## amorphous 2:3:1 indium-gallium-zinc oxide, O atom (bonded to 2 In and 2 Ga at 1.96 to 2.35 Å), defect-free, quenched sample 3
r²SCAN results
remark: such values missed their lab check; a learned potential made the glass
quadrupole coupling C_Q of ¹⁷O: -3.80 MHz
field-gradient asymmetry η: 0.25